## the aqueous cleavage of the Si-C bond of Si(OH)3-CH3 (a cluster model of a low-k organosilicate) by HF, 6 further explicit waters, etchant at 1 mol/L, associative path
r2SCAN-D4/SMD//B3LYP-D4 results
remark: this method missed its lab check; the change with temperature is unreliable
log10 of the Eyring rate constant per bond (s⁻¹) at 80 °C and 1 M etchant: -11.0

## oxidation of the Ge–Ge bond in the germanium cluster model Ge(OH)F<sub>2</sub>–GeH<sub>3</sub> by peracetic acid in aqueous solution, extra explicit H2O: 3, etchant: 1 mol/L, reaction type: multistep oxidation
PBE0-D3(BJ)/SMD//B3LYP-D4 results
remark: this method missed its lab check; the change with temperature is unreliable; B3LYP-D4 and ωB97M-V disagree, so the saddle may be misplaced; ωB97M-V's barriers for Ge and SiGe are far above those from measured etch rates
log10 of the Eyring rate constant per bond (s⁻¹) at 80 °C and 1 M etchant: -1.5

## Si-Si scission by OH⁻(aq) (Si model cluster: SiH(SiH<sub>3</sub>)F-SiH<sub>3</sub>), 3 added explicit waters, c(etchant) = 1 mol/L, along the associative path
r2SCAN-D4/SMD//B3LYP-D4 results
remark: this method missed its lab check; the change with temperature is unreliable
log10 of the Eyring rate constant per bond (s⁻¹) at 80 °C and 1 M etchant: 7.4

## aqueous cleavage of the Si-O bond of Si(OH)3-OH by water (helped by ethylenediamine), 3 added explicit waters, c(etchant) = 1 mol/L, along the associative path
PBE0-D3(BJ)/SMD//B3LYP-D4 results
remark: this method missed its lab check; the change with temperature is unreliable
log10 of the Eyring rate constant per bond (s⁻¹) at 80 °C and 1 M etchant: 3.8